First-principles data

r²SCAN+rVV10 gives Ga6GeTe10 (C2) a conduction-band density-of-states effective mass of 1.2 mₑ, an effective density of states for electrons at T = 300 K of 3.3e+19 cm^-3, a gap to the next-higher conduction band of 0.13 eV, an effective hole mass of 0.95 mₑ, a valence-band density-of-states effective mass of 1.4 mₑ and an effective density of states at the valence band edge at 300 K of 4e+19 cm^-3.
DFT-r2SCAN predicts that orthorhombic TaCoAs (Pnma) has an unsigned quadrupole coupling constant (QCC) of Co of 16.7 MHz, a highest Co NQR frequency of 3.56 MHz, an electric field gradient V_zz at As of 3.15 ×10²¹ V/m², an arsenic electric field gradient (EFG) asymmetry parameter of 0.20, an unsigned quadrupole coupling constant (QCC) of As of 23.7 MHz and a highest As NQR frequency of 11.9 MHz.
DFT-r2SCAN predicts that CsKCd2F6 (P4/mmm) has a formation enthalpy of -2.71 eV per atom.
r²SCAN+rVV10 gives orthorhombic TbNpPo4 (Imm2) a mean Bader charge on terbium atoms of 1.64 e, a mean Bader charge on neptunium atoms of 1.50 e and a mean Bader charge on polonium atoms of -0.79 e.
DFT-r2SCAN predicts that trigonal Sc3Co2 (P-3m1) has a free-carrier plasma energy without interband screening of 2.56 eV, a ħω of the lowest plasmon of 12.71 eV, a solar absorptance of an opaque sample of 46 %, a visible light transmittance of a 10 nm film of 23 % and a mean interband ε″ (800–2500 nm) of 35.
DFT-r2SCAN gives monoclinic LiAmW2O8 (P2/c) a conduction-band density-of-states effective mass of 2.7 mₑ, an effective density of states for electrons at T = 300 K of 1.1e+20 cm^-3, an energy difference from the first conduction band to the next with the same spin of 0.14 eV, an opposite-spin CB edge relative to the overall CB minimum of 1.41 eV, an effective hole mass of 15 mₑ and a valence-band density-of-states effective mass of 7.1 mₑ.
DFT-r2SCAN gives Rh2IrIn3 (Cmmm) an imaginary dielectric function ε_2 (interband only) at 3 eV of 12 and an imaginary dielectric function ε_2 (interband only) at 5 eV of 7.5.
r²SCAN+rVV10 gives Cs2FeCrS4 (Fddd) a conduction-band effective mass along a of 1.6 mₑ and a m_e* along b of 2.1 mₑ.
r²SCAN+U gives rhombohedral Ba3FeRhO6 (R-3c) a conduction-band density-of-states effective mass of 14 mₑ, an effective density of states for electrons at T = 300 K of 1.3e+21 cm^-3, an energy difference from the first conduction band to the next with the same spin of 0.00 eV, an effective hole mass of 8.0 mₑ, a valence-band density-of-states effective mass of 14 mₑ and an effective density of states at the valence band edge at 300 K of 1.3e+21 cm^-3.
r²SCAN+rVV10 gives Na2SrAg2Sb2 (R-3m) an average Bader volume of Na of 10.4 Å3, an average Bader volume of Sr of 20.3 Å3, an average Bader volume of Ag of 28.6 Å3 and an average Bader volume of Sb of 42.3 Å3.
DFT-r2SCAN gives orthorhombic La2ZnGe3 (Fmmm) a N(E_F) of 0.38 per eV per atom.
r²SCAN+rVV10 gives tetragonal tin antimonide (I4mm) an average Bader volume of Sn of 26.8 Å3 and an average Bader volume of Sb of 32.8 Å3.
r²SCAN+rVV10 gives tetragonal CuZnTe2 (I-42d) a number of electrons in occupied 5p states per Te atom of 4.8 and a normalized first moment of the occupied Te 5p projected density of states about E_F of -2.62 eV.
DFT-r2SCAN predicts that orthorhombic YSc4Se5 (Immm) has an elastic tensor component C11 of 143 GPa, an elastic tensor component C12 of 25.6 GPa, an elastic tensor component C13 of 92.5 GPa, an elastic tensor component C22 of 207 GPa, an elastic tensor component C23 of 26.1 GPa and an elastic tensor component C33 of 143 GPa.
DFT-r2SCAN gives monoclinic La3Ni4Sn2 (C2/m) a mean Bader charge on lanthanum atoms of 1.33 e, a mean Bader charge on nickel atoms of -0.67 e and a mean Bader charge on tin atoms of -0.64 e.
r²SCAN+U shifted to the HSE06 gap predicts that monoclinic LiTiSi2O6 (C2/c) has a refractive index n (λ → ∞) of 1.73, an electronic contribution to the dielectric constant of 2.98, an optical constant n at 589 nm of 1.76, a birefringence in the long-wavelength limit of 0.026, an optical birefringence at 589 nm of 0.034 and a ν_d of 26.